Computed values

CCl4/Cu(111), clean surface, adsorbed without dissociation, 1.14/nm² by r2SCAN+rVV10 (remark: at best metastable, as a reacted form is lower in r2SCAN+rVV10) -> closest bonding distance of adsorbate Cl to surface Cu 2.62 Å, largest change in d(C–Cl) from the free to the adsorbed molecule 0.030 Å